First-principles data

Task: estimate the DFT (PBEsol) result for TiAg6Al5 intermetallic (Cmmm).
Answer: density of states N(E) averaged over approximately EF ± 0.4 eV 0.445 states/eV per atom